{"formula": "Cu (111), bare", "case": "reaction Ru(chd)(CO)3 → Ru(chd)(CO)2* + CO* (Ru(chd)(CO)3 = tricarbonyl(1,3-cyclohexadiene)ruthenium) at a full inhibitor layer of pyridine (bound by pyridine → C5H4N* + ½ H2; 4.7 per nm²), less one molecule per cell,, lateral cell area 1.48 nm², under 10 Pa of gas", "xc": "transition-state theory on r2SCAN+rVV10", "remark": "not checked against measurements; an unconfirmed saddle; the inhibitors move aside, over an unknown barrier; the product can fall back, so it assumes a further step that takes 1 s; with estimated vibrations", "log10 of net reaction events per site per second at 150 °C, disregarding competing reactions": -21.4, "log10 of net reaction events per site per second at 250 °C, disregarding competing reactions": -20.0, "log10 of net reaction events per site per second at 350 °C, disregarding competing reactions": -19.1}
{"formula": "W (110), bare", "case": "reaction Hf(NMe2)4 → Hf(NMe2)3* + NMe2* (Hf(NMe2)4 = tetrakis(dimethylamido)hafnium) at a full inhibitor layer of imidazole (bound by imidazole → C3H3N2* + ½ H2; 6.1 per nm²), less one molecule per cell,, lateral cell area 1.48 nm², under 10 Pa of gas", "xc": "transition-state theory on optB88-vdW//r2SCAN+rVV10", "remark": "not checked against measurements; the inhibitors move aside, over an unknown barrier; the product can fall back, so it assumes a further step that takes 1 s; with estimated vibrations", "log10 of net reaction events per site per second at 150 °C, disregarding competing reactions": -36.7, "log10 of net reaction events per site per second at 250 °C, disregarding competing reactions": -33.5, "log10 of net reaction events per site per second at 350 °C, disregarding competing reactions": -31.2}
{"formula": "amorphous HfO2 with 6.7 F per nm²", "case": "reaction Ru(tmm)(CO)3 → Ru(tmm)(CO)2* + CO (Ru(tmm)(CO)3 = tricarbonyl(trimethylenemethane)ruthenium) at a full inhibitor layer of aniline (bound by aniline → aniline*; 3.3 per nm²), less one molecule per cell,, 1.19 nm² cell, gas at 10 Pa", "xc": "transition-state theory on optB88-vdW//r2SCAN+rVV10", "remark": "not checked against measurements; one patch of a glass that a learned potential made; the slab has a lower form; with estimated vibrations", "log10 of net reaction events per site per second at 150 °C, disregarding competing reactions": -13.4, "log10 of net reaction events per site per second at 250 °C, disregarding competing reactions": -11.0, "log10 of net reaction events per site per second at 350 °C, disregarding competing reactions": -9.4}
{"formula": "Ru (0001), bare", "case": "reaction [C6H12BO2]* + Ru(EtCp)2 → EtCp* + [C6H12BO2]Ru(EtCp)* (Ru(EtCp)2 = bis(ethylcyclopentadienyl)ruthenium) at a full inhibitor layer of pinacolborane (bound by HBpin → BC6H12O2* + ½ H2; 2.5 per nm²), lateral cell area 1.57 nm², under 10 Pa of gas", "xc": "transition-state theory on rev-vdW-DF2//r2SCAN+rVV10", "remark": "not checked against measurements; from a constrained structure, not a true saddle; the final products' energy is unknown; with estimated vibrations", "log10 of net reaction events per site per second at 150 °C, disregarding competing reactions": -69.3, "log10 of net reaction events per site per second at 250 °C, disregarding competing reactions": -56.4, "log10 of net reaction events per site per second at 350 °C, disregarding competing reactions": -47.5}
{"formula": "clean (100)-oriented TiN surface", "case": "reaction MoO2Cl2 → MoO2Cl* + Cl* at a full inhibitor layer of octylphosphonic acid (bound by OctPO3H2 → PC8H18O3* + ½ H2; 5.0 per nm²), lateral cell area 1.78 nm², under 10 Pa of gas", "xc": "transition-state theory on r2SCAN+rVV10", "remark": "not checked against measurements; a higher saddle may lie on the way; no saddle was found; the product can fall back, so it assumes a further step that takes 1 s; the products lie above the transition state; with estimated vibrations", "log10 of net reaction events per site per second at 250 °C, disregarding competing reactions": -14.4, "log10 of net reaction events per site per second at 400 °C, disregarding competing reactions": -14.4, "log10 of net reaction events per site per second at 550 °C, disregarding competing reactions": -14.3}
{"formula": "a-SiO2 (4.1 OH/nm²)", "case": "reaction Ru(tmm)(CO)3 → Ru(tmm)(CO)2* + CO (Ru(tmm)(CO)3 = tricarbonyl(trimethylenemethane)ruthenium) at a full inhibitor layer of 1,3-diisopropylimidazol-2-ylidene (bound by IiPr + H* → C9H17N2*; 0.7 per nm²), lateral cell area 1.45 nm², under 10 Pa of gas", "xc": "transition-state theory on rev-vdW-DF2//r2SCAN+rVV10", "remark": "not checked against measurements; an unconfirmed saddle; one patch of a glass that a learned potential made; the slab has a lower form; with estimated vibrations", "log10 of net reaction events per site per second at 150 °C, disregarding competing reactions": -15.5, "log10 of net reaction events per site per second at 250 °C, disregarding competing reactions": -12.9, "log10 of net reaction events per site per second at 350 °C, disregarding competing reactions": -11.1}